crystal	space group	experiment	method	result
Cu4Au	#87	-	GGA-PBEsol	elastic constant C33 201.6 GPa; elastic constant C44 75.83 GPa; VRH Poisson's ratio 0.370; longitudinal wave velocity of the polycrystalline aggregate 4.431 km s⁻¹; polycrystalline transverse sound velocity 2.014 km s⁻¹; Debye temperature (elastic) 290.9 K
W2Ta2O11	#166	-	rVV10	elastic constant C33 40.44 GPa; elastic constant C44 19.18 GPa; VRH Poisson's ratio 0.298
Cu3Ir	#166	-	GGA-PBEsol	elastic constant C33 335.9 GPa; elastic constant C44 69.57 GPa; VRH Poisson's ratio 0.321; longitudinal wave velocity of the polycrystalline aggregate 5.062 km s⁻¹; polycrystalline transverse sound velocity 2.602 km s⁻¹; Debye temperature (elastic) 376.1 K
Mg5Rh4In	P4/mmm	-	GGA-PBEsol	elastic constant C33 104.3 GPa; elastic constant C44 61.20 GPa; VRH Poisson's ratio 0.264; longitudinal wave velocity of the polycrystalline aggregate 4.861 km s⁻¹; polycrystalline transverse sound velocity 2.753 km s⁻¹; Debye temperature (elastic) 361.5 K
Al2Pt3Ca	#191	-	GGA-PBEsol	elastic constant C33 302.6 GPa; elastic constant C44 66.29 GPa; VRH Poisson's ratio 0.270
Ca5Zn4Ga	P4/mmm	-	GGA-PBEsol	elastic constant C33 61.16 GPa; elastic constant C44 34.92 GPa; VRH Poisson's ratio 0.224; longitudinal wave velocity of the polycrystalline aggregate 4.394 km s⁻¹; polycrystalline transverse sound velocity 2.621 km s⁻¹; Debye temperature (elastic) 301.2 K
Yb5Si3	#193	-	GGA-PBEsol	elastic constant C33 81.99 GPa; elastic constant C44 23.71 GPa; VRH Poisson's ratio 0.250; longitudinal wave velocity of the polycrystalline aggregate 3.366 km s⁻¹; polycrystalline transverse sound velocity 1.943 km s⁻¹; Debye temperature (elastic) 222.6 K
Mo5B2As	#140	-	GGA-PBEsol	elastic constant C33 340.6 GPa; elastic constant C44 143.4 GPa; highest zone-center phonon frequency of the computed cell 591.2 1/cm; VRH Poisson's ratio 0.319; longitudinal wave velocity of the polycrystalline aggregate 6.759 km s⁻¹; polycrystalline transverse sound velocity 3.487 km s⁻¹
SnCdO3	#161	SnCdO3 (perovskite structure, Pnma): longitudinal speed of sound 6.33 km/s (polycrystal), transverse speed of sound 3.38 km/s (polycrystal)	GGA-PBEsol	elastic constant C33 197.5 GPa; elastic constant C44 72.15 GPa; VRH Poisson's ratio 0.308; longitudinal wave velocity of the polycrystalline aggregate 5.901 km s⁻¹; polycrystalline transverse sound velocity 3.108 km s⁻¹; Debye temperature (elastic) 446.8 K
BiAuAg2Ca4	#166	-	HISS	elastic constant C33 47.51 GPa; elastic constant C44 19.98 GPa; VRH Poisson's ratio 0.286; longitudinal wave velocity of the polycrystalline aggregate 3.192 km s⁻¹; polycrystalline transverse sound velocity 1.747 km s⁻¹; Debye temperature (elastic) 193.4 K
AlIrF6	#148	-	GGA-PBEsol	elastic constant C33 109.1 GPa; elastic constant C44 73.41 GPa; VRH Poisson's ratio 0.167; longitudinal wave velocity of the polycrystalline aggregate 4.090 km s⁻¹; polycrystalline transverse sound velocity 2.587 km s⁻¹; Debye temperature (elastic) 376.1 K
Nb4Ta3N7	#139	-	GGA-PBEsol	elastic constant C33 598.5 GPa; elastic constant C44 73.64 GPa; VRH Poisson's ratio 0.337
ZnAgPd2	#123	-	HSE	elastic constant C33 147.4 GPa; elastic constant C44 74.55 GPa; VRH Poisson's ratio 0.343
AlGa2NAs2	#156	-	HSE	elastic constant C33 202.1 GPa; elastic constant C44 42.68 GPa; VRH Poisson's ratio 0.317; empirical Vickers hardness estimate 5.548 GPa
Ti3GaC	P4/mbm	-	GGA-PBEsol	elastic constant C33 315.6 GPa; elastic constant C44 82.84 GPa; VRH Poisson's ratio 0.251; longitudinal wave velocity of the polycrystalline aggregate 7.459 km s⁻¹; polycrystalline transverse sound velocity 4.301 km s⁻¹; Debye temperature (elastic) 590.8 K
GaAu2BaGe	#119	-	HSE	elastic constant C33 83.33 GPa; elastic constant C44 34.29 GPa; VRH Poisson's ratio 0.319